- orthorhombic Ag3AsSe4 (Pmn2_1, #31), Bi substituting for As (Bi_{As}), site fraction 1/4: HISS calculated energy gap between occupied and unoccupied states 0.915 eV
- monoclinic MnNiV2O7 (C2, #5): r2SCAN meta-GGA (remark: not the ground state) hole conductivity effective mass (directional harmonic mean) 1.858 m0, largest local magnetic moment (spin contribution) 4.139 μB, ΔH_mix relative to Ni2V2O7 (C2/m) and Mn2V2O7 (C2/m) -3.461 meV per atom
- Ga2Al2NP3 (P3m1), (11-20) surface, 7.3 Å film: HSE12 calculated electronic band gap 2.70 eV
- triclinic Mg2CoAs2O8 (P-1, #2): TASK largest local magnetic moment (spin contribution) 2.708 μB
- tetragonal CsRb2TcO4 (I-42m, #121): DFT (PBEsol) (remark: doubtful: the cell and its end members may not have kept one structure) ΔH_mix relative to Cs3TcO4 (I-42m) and Rb3TcO4 (I-42m) -6.865 meV per atom
- LiZnPO4 (I-4), (100) surface, 4.7 Å film: MACE-MPA-0 (machine-learned potential) surface energy γ 0.62 J m⁻²
- Ti2Pd2Au2InAl (P-4m2), neutral Au-on-In antisite, 32-atom cell, from the pure elements: BEEF-vdW (remark: doubtful: it includes the strain energy of another functional's geometry) defect formation energy 0.11 eV
- monoclinic ZrS2I2 (C2/m, #12), two-dimensional crystal, layer number N = 1: r2SCAN+D3(BJ) calculated electronic band gap 1.80 eV
- SrPbSn2O6 (I-42m): rSCAN electron effective mass m* 0.40 m0
- tetragonal Pd5SnGe (P4/mmm, #123), Mg substituting for Sn (Mg_{Sn}), site fraction 1/4: r2SCAN meta-GGA mean density of states in a window of roughly ±0.4 eV centred on EF 0.228 states/eV per atom
- tetragonal ordered Ta3W0.5Mo0.5(1 0 0) slab (I4/mmm, #139), d_slab = 11.4 Å: r2SCAN meta-GGA work function φ 4.80 eV
- monoclinic K2CrOF5 (C2/c, #15), neutral vacancy on the K sublattice (V_{K}), periodic cell with 36 atoms: DFT (PBEsol) total magnetization of the cell 3 μB, largest local magnetic moment (spin contribution) 0.668 μB
- monoclinic Sc6S5 (C2/m, #12), neutral vacancy on the Sc sublattice (V_{Sc}) (site 2 of 2), periodic cell with 33 atoms: r2SCAN meta-GGA average nearest-neighbor outward relaxation at the defect site -0.014 Å, largest atomic shift in the host crystal 0.043 Å
- tetragonal Ca2Zn3(1 0 0) slab (P4/mbm, #127), d_slab = 10.6 Å: DFT (PBEsol) work function φ 2.68 eV
- ZrCu7Al5 (Cm): HSE03 mean density of states in a window of roughly ±0.4 eV centred on EF 0.245 states/eV per atom
- Ba6O5F (C2/m), As substituting for O (site 2 of 3), 1 in 15: DFT (PBEsol) mean density of states in a window of roughly ±0.4 eV centred on EF 0.156 states/eV per atom
- MnGa2O4 (C2/m), (110) surface, 5.7 Å film: r2SCAN+rVV10 (remark: not the ground state) magnetic moment per atom 0.71 μB/atom
- rhombohedral Sr3IrO6 (R-3, #148), Cl substituting for O (Cl_{O}) (site 1 of 2), site fraction 1/24: HSE06 hybrid DFT (remark: not the ground state) a-axis lattice constant 9.887 Å, lattice constant c 11.51 Å, mean nearest-neighbor distance dNN of the dopant site 2.360 Å, lattice volume change on a per-atom basis 2.498 %
- orthorhombic Co2Pd2Ni3 (Imm2, #44): EAM (force field) (remark: without LO-TO splitting) ω_max(Γ) 273 cm^-1
- tetragonal ordered Hf0.25Zr0.5Ti0.25N (P4mm, #99): r2SCAN meta-GGA mean density of states in a window of roughly ±0.2 eV centred on EF 0.362 states/eV per atom
- rhombohedral BaPdNiZn (R3m, #160): N12 (remark: doubtful: it includes the strain energy of another functional's geometry) E_f -0.28 eV per atom
- monoclinic Y6CSe3S2(1 0 0) slab (C2/m, #12), d_slab = 9.5 Å: DFT (PBEsol) mean density of states in a window of roughly ±0.2 eV centred on EF 0.497 states/eV per atom
- RhPtNiGa (F-43m), (110) surface, 8.4 Å film: DFT (PBEsol) mean density of states in a window of roughly ±0.2 eV centred on EF 1.137 states/eV per atom, spin polarisation near the Fermi level -54.31 %, largest local magnetic moment (spin contribution) 0.654 μB
- trigonal Ga5AlN5As (P3m1, #156), neutral vacancy on the As sublattice (V_{As}), periodic cell with 48 atoms: DFT-LDA (remark: doubtful) total magnetization of the cell 0.104 μB, largest local magnetic moment (spin contribution) 0.006 μB
- monoclinic Na2LaSbTe4 (P2/m, #10), neutral La antisite on the Sb site (La_{Sb}), periodic cell with 32 atoms: DD-r2SCANH calculated largest spacing between adjacent energy levels near the Fermi level 2.022 eV, calculated energy gap between occupied and unoccupied states 2.022 eV
- rhombohedral MgAu4CuAl2(10-10) slab (R-3m, #166), d_slab = 6.4 Å: HSE12 (remark: doubtful: it includes the strain energy of another functional's geometry) surface energy γ 1.05 J m⁻²
- rhombohedral AuCoS2 (R-3m, #166): DFT (PBEsol) atomic volume 16.4 Å^3/atom
- orthorhombic Mo5WGe6Si6 (Amm2, #38): DFT (PBEsol) E_f -0.37 eV per atom
- Sc2GeTe (R3m), Se substituting for Te, 1 in 7: DFT-LDA (remark: doubtful: it includes the strain energy of another functional's geometry) substitution energy -0.62 eV
- rhombohedral Y3Sc5S8 (R-3m, #166), Bi substituting for Sc (Bi_{Sc}) (site 1 of 3), site fraction 1/10: DFT (PBEsol) mean density of states in a window of roughly ±0.4 eV centred on EF 0.458 states/eV per atom
- tetragonal CeCu2Si2 (I4/mmm, #139): DFT-LDA mean density of states in a window of roughly ±0.2 eV centred on EF 1.653 states/eV per atom
- hexagonal Nb2PtGa3 (P6_3/mmc, #194): DFT (PBEsol) frequency of the lowest Γ-point optical mode (negative values denote imaginary frequencies) 58.28 cm^-1